Simulation summary

cubic BaAc3 (111) [Pm-3m]
functional: DFT (PBE)
surface energy: 0.52 J/m2

IrPtSi3 [P-3m1]
functional: r2SCAN meta-GGA
volume: 15.5 Å³/atom

As in +4% strained Si(001) in the presence of H (Δμ = −0.2 eV)
functional: LDA
surface energy: 0.479 J/m²
clearing potential: -1.06 eV
mean surface stress: 0.198 N/m
distance to a phase boundary: 0.039 eV

NaCl-type scandium monocarbide (311)
functional: DFT (PBE)
work function: 2.75 eV

LiSi5BO12 [P1]
functional: DD-r2SCANH
excess of the least direct gap over the band gap by DD-r2SCANH: 0.00 eV

NbTe2I2 [P-1]
functional: HSE06+D3
net moment: 0.00 μB/atom

CsCeTe4 [P4/nbm], face: (0 0 1)
functional: a learned potential, on slabs that it relaxed and DFT didn't
mean surface energy of the equilibrium shape, from slabs that a learned potential relaxed and DFT didn't: 0.41 J/m²
share of the equilibrium shape on its main form of face, from slabs that a learned potential relaxed and DFT didn't: 39 %
flatness of the equilibrium shape, from slabs that a learned potential relaxed and DFT didn't: 1.23
elongation of the equilibrium shape, from slabs that a learned potential relaxed and DFT didn't: 1
sphericity of the equilibrium shape, from slabs that a learned potential relaxed and DFT didn't: 0.91
share of the equilibrium shape on {001}, from slabs that a learned potential relaxed and DFT didn't: 26 %

trigonal Pt2Pb3 [P-3m1]
functional: r2SCAN+rVV10
volume: 24.0 Å³/atom

Cu2Sn [P63/mmc]
functional: r2SCAN+rVV10
density: 8.83 g/cm³
energy above competing phases: 207 meV/atom
cohesive energy: 3.71 eV/atom
states at Fermi level: 0.28 per eV per atom

Al2O3: α-Al2O3 with 1 O and 4 H added, in charge state +2, structure 5a8e58
functional: PBEsol
energy from the start: -1.53 eV

BiTeI6 [R3]
functional: rev-vdW-DF2
volume: 41.6 Å³/atom

monoclinic PaSbO4 [C2/c]
functional: r2SCAN meta-GGA
theoretical band gap: 3.29 eV

MoC on 2.8 nm HfO2 and 0.7 nm SiO2, cap plane with 1 Al, oxygen plane with 3 vacant, contact plane with 4 vacant
functional: PBEsol interface line-up with HSE06 oxide band edges
effective work function: 4.97 eV

triclinic K2H2TeO5 [P-1]
functional: DFT (PBEsol)
energy of formation: -1.37 eV/atom

trigonal CsDy(SO4)2 [P-3m1]
functional: r2SCAN meta-GGA
volume: 18.5 Å³/atom

tetragonal Ni6InTe2 [I4mm]
functional: r2SCAN+rVV10
largest atomic moment: 0.25 μB
magnetisation: 0.00 T
size of the spin polarisation at Fermi level: 0.0 %
lead of parallel spins over the best other order: 0.0 meV per magnetic atom

tetragonal CsRu2Se2 [I4/mmm]
functional: DFT (PBE)
energy of formation: -0.44 eV/atom

chalcopyrite ZnSiP2 [I-42d]
functional: HSE06+D3
energy of formation: -0.38 eV/atom
measured: formation enthalpy -123.9 kJ/mol

trigonal Y2GaH2 [P-3m1]
functional: r2SCAN meta-GGA
energy of formation: -0.65 eV/atom

orthorhombic Ca4AsCl5 [Cmmm]
functional: r2SCAN+rVV10
energy of formation: -2.46 eV/atom

orthorhombic NaNi3O6 [Cmcm]
functional: r2SCAN+U
density: 4.25 g/cm³

GaSe, doped with 10^16.6 cm⁻³ Cd and 10^16 cm⁻³ O, grown at 575 °C with anion share 1
functional: r2SCAN
log10 of the holes per cm³: 16.44
supersaturation: -0.00538 eV

SnS, doped with 10^18.63 cm⁻³ Na, grown at 300 °C with anion share 1
functional: r2SCAN
remark: an upper limit
log10 of the compensating charge per cm³: 12

tetragonal Co4Zn5Ge3 [P4mm]
functional: DFT (PBEsol)
density: 8.02 g/cm³
states at Fermi level: 0.39 per eV per atom